Computed values

PET-OMat-S (machine-learned potential) predicts that a Pd$_{2}$Mg(0 0 1) slab (Pnma) (thickness t = 16.2 Å) has a surface energy of 1.28 J/m2.

PBEsol predicts that ordered Sn$_{0.25}$Ge$_{0.75}$ (I$\bar{4}$2d) has a D(E) averaged from about 0.2 eV below to about 0.2 eV above E$_{F}$ of 0.029 states/eV per atom.

r2SCAN predicts that Sn$_{2}$Al$_{19}$Pt$_{28}$La$_{7}$ (P$\bar{1}$) (intermediate pair configuration) has a D(E) averaged from about 0.4 eV below to about 0.4 eV above E$_{F}$ of 0.275 states/eV per atom and a pair interaction energy E$_{int}$ (negative values indicate attraction) of -0.044 eV.

HISS+SOC predicts that a PbCsBr$_{3}$(1 0 0) slab (Cmcm) (thickness t = 4.5 Å) has a theoretical min. direct gap of 3.390 eV.

PBEsol predicts that Al$_{6}$Cu$_{3}$Ir (P3m1) (remark: without LO-TO splitting) has a highest phonon wavenumber at q = 0 (without LO–TO splitting) of 387 cm⁻¹.

WC gives a neutral Al-on-Ge antisite in Ca3ZnAl3Ge2 (P-62m) (27-atom cell) a D(E) averaged from about 0.4 eV below to about 0.4 eV above E$_{F}$ of 0.319 states/eV per atom.

PBEsol predicts that Al$_{2}$Ga$_{2}$NP$_{3}$ (Cm) (remark: doubtful: the gap is so narrow that the bands may be inverted) has an electron band mass of 0.33 m_0.

PBEsol+DMFT gives Ga$_{\mathrm{Mn}}$ (6-fold site) in SnHfMn$_{2}$O$_{6}$ (R3) (site fraction 1/8) a largest screened d-shell local moment in the paramagnetic phase of 4.844 μB and a largest instantaneous d-electron local moment of 4.860 μB.

HSE06 predicts that a Nb$_{4}$TaGe$_{3}$(1 0 0) slab (I4/mcm) (thickness t = 10.1 Å) has a vacuum work function of 4.29 eV.

SCAN+rVV10 predicts that Be$_{3}$Ba$_{3}$AsP$_{2}$H$_{3}$ (R3) has an average volume per atom of 17.6 A^3/atom.

r2SCAN predicts that ordered Ti$_{4}$Al$_{2.5}$Ga$_{0.5}$ (Immm) has an average volume per atom of 16.0 A^3/atom.

optPBE-vdW gives the (10-10) surface of Ti2NbRu6Al3 (P-3m1) (11.1 Å film) a theoretical bandgap of 0.00 eV.

r2SCAN predicts that Cl substituting for Te in Cu2AlTeSe2 (Cm) (1 in 6) has a substitution energy E$_{sub}$ of -1.16 eV.

r2SCAN gives V$_{\mathrm{Pd}}^{0}$ in Al$_{4}$CuPdCa$_{2}$ (Amm2) (32-atom host supercell) a D(E) averaged from about 0.4 eV below to about 0.4 eV above E$_{F}$ of 0.369 states/eV per atom.

r2SCAN+D3(BJ) predicts that Ge$_{\mathrm{Mo}}$ in 2H-MoSe$_{2}$ (site fraction 1/8) has a lattice constant a of 3.364 Å, a c lattice constant of 12.86 Å, a mean dopant–neighbour distance over the 6 closest atoms of 2.585 Å and a change in cell volume per atom of 2.586 %.

r2SCAN+SOC predicts that the (100) surface of Hf2ZrCN2 (Immm) (9.7 Å film) has a vacuum work function of 2.96 eV.

HSE06 predicts that a neutral Ni vacancy (site 3 of 3) in NbNi7 (P-6m2) (24-atom cell, Nb-rich) (remark: doubtful: it includes the strain energy of another functional's geometry) has a defect formation energy of 1.50 eV.

HSE06+D3(BJ) predicts that an ultrathin sheet of RuS (P4/nmm) (2-layer-thick film) has a theoretical bandgap of 0.00 eV.

BEEF-vdW gives the (11-20) surface of TiTaCN (R3m) (7.7 Å film) (remark: doubtful) a D(E) averaged from about 0.2 eV below to about 0.2 eV above E$_{F}$ of 0.457 states/eV per atom.

AM05 gives a Mg$_{2}$SiO$_{4}$(0 0 1) slab (Fddd) (thickness t = 13.5 Å) a conduction band minimum below the vacuum level of 3.10 eV.

PBEsol predicts that InPd$_{6}$La$_{2}$ (P$\bar{3}$m1) has a K$_{0}$ of 109 GPa.

HSE06 gives K$_{\mathrm{La}}$ in orthorhombic CuLa$_{2}$O$_{4}$ (site fraction 1/8) a substitution energy E$_{sub}$ of 6.01 eV.

TM predicts that Al$_{3}$Ni$_{2}$Nb (P4/mmm) has a D(E) averaged from about 0.4 eV below to about 0.4 eV above E$_{F}$ of 0.417 states/eV per atom.

r2SCAN gives an Y$_{2}$N(11$\bar{2}$0) slab (R$\bar{3}$m) (thickness t = 8.7 Å) an average distance from each atom to its closest neighbor of 2.289 Å, a distance between the top and bottom atomic planes of the slab of 7.155 Å and a minimum distance between any two atoms of 2.194 Å.